Computed values

single Pt atom adsorbed on monolayer 1T-SnS2 | DFT (PBEsol) (remark: the same calculation in r2SCAN+rVV10 missed its lab check on barriers) | lowest hopping diffusion barrier: 1.705 eV
isolated Co adatom on Ru(0001) with 25% Cr in the top layer | RPBE (remark: not checked against measurements; a lower route may have been missed; the added element's arrangement is assumed) | lowest hopping diffusion barrier: 0.370 eV
Si adatom on Os(0001) | DFT (PBEsol) (remark: the same calculation in r2SCAN+rVV10 missed its lab check on barriers) | lowest hopping diffusion barrier: 0.396 eV
isolated Al adatom on Cu(100) under 3% biaxial compressive strain | RPBE (remark: not checked against measurements) | lowest hopping diffusion barrier: 0.464 eV | E_a for exchange with a surface atom: 0.649 eV
adsorbed Ru monomer on N-modified Pt(111) (¼ ML N) | r²SCAN+rVV10 (remark: not checked against measurements; the adatom is metastable, as it's lower once it enters or rearranges the surface; it may sink or react before it hops; the added element's arrangement is assumed) | lowest hopping diffusion barrier: 0.728 eV
isolated Pt adatom on Au(111) under 1.5% biaxial compressive strain | r²SCAN+rVV10 (remark: not checked against measurements) | lowest hopping diffusion barrier: 0.124 eV
Zr adatom on Nb(110) | DFT (PBEsol) (remark: the same calculation in r2SCAN+rVV10 missed its lab check on barriers) | lowest hopping diffusion barrier: 0.170 eV
a single Sb adatom on Ir(111) | RPBE (remark: the same calculation in r2SCAN+rVV10 missed its lab check on barriers) | lowest hopping diffusion barrier: 0.287 eV
V adatom on Rh(100) | r²SCAN+rVV10 (remark: this method missed its lab check on barriers; the program warned about an electronic state) | lowest hopping diffusion barrier: 0.892 eV | E_a for exchange with a surface atom: 0.870 eV
isolated Si adatom on single-layer hexagonal BN | rev-vdW-DF2 (remark: the same calculation in r2SCAN+rVV10 missed its lab check on barriers) | lowest hopping diffusion barrier: 0.420 eV
a single V adatom on Si(111), with one Cl on each top Si atom | DFT (PBEsol) (remark: the same calculation in r2SCAN+rVV10 missed its lab check on barriers; the adatom is metastable, as it's lower once it enters or rearranges the surface; it may sink or react before it hops) | lowest hopping diffusion barrier: 0.633 eV
V adatom on Pd(111) | DFT (PBEsol) (remark: the same calculation in r2SCAN+rVV10 missed its lab check on barriers; functionals disagree on its spin) | lowest hopping diffusion barrier: 0.202 eV